{"formula": "Nb6PdAu", "sg": "Pm-3, cubic", "case": "(221) face", "xc": "r2SCAN", "work function φ [eV]": 3.91}
{"formula": "BaPtO3", "sg": "P63/mmc, hexagonal", "xc": "r2SCAN", "E_form [eV atom⁻¹]": -1.69}
{"formula": "Ca2HfGeO6", "sg": "P21/c", "xc": "HSE06", "calculated E_gap [eV]": 6.29}
{"formula": "TiV2C3", "sg": "C2/m, monoclinic", "xc": "r2SCAN", "calculated E_gap [eV]": 0.00}
{"formula": "TiW2", "sg": "Fd-3m", "xc": "r2SCAN", "average volume per atom [Å³ per atom]": 17.2}
{"formula": "NaLuPt6Ag2B2", "sg": "P6/mmm", "xc": "r2SCAN", "magnetic moment per atom [μB per atom]": 0.00}
{"formula": "TiCoB3", "sg": "Cmcm", "case": "(131) surface, no spin", "xc": "r2SCAN", "surface formation energy [J/m^2]": 2.89}
{"formula": "Ba2V2O7", "sg": "P-1, triclinic", "xc": "r2SCAN", "K0 [GPa]": 47}
{"formula": "Fe2Al", "sg": "P-3m1, trigonal", "xc": "r2SCAN", "modulus of rigidity [GPa]": 83, "Young's modulus (Y) [GPa]": 212}
{"formula": "Pd2Zn3", "sg": "P4/mbm, tetragonal", "xc": "a learned potential, on a structure that the potential relaxed and DFT didn't", "volume of the MLFF-optimized structure without DFT optimization [Å³ per atom]": 15.03, "energy of formation ΔEf from a machine-learned interatomic potential at the geometry optimized with that potential rather than DFT [eV atom⁻¹]": -0.441, "MLIP energy above competing phases (MLIP-relaxed structure, no DFT relaxation) [meV/atom]": 120}
{"formula": "GeTe2", "sg": "P3m1, trigonal", "xc": "r²SCAN+D4", "average volume per atom [Å³ per atom]": 29.7}
{"formula": "Zr24Ti8InPb18C16As", "sg": "P3m1, trigonal", "xc": "r2SCAN", "E_form [eV atom⁻¹]": -0.69}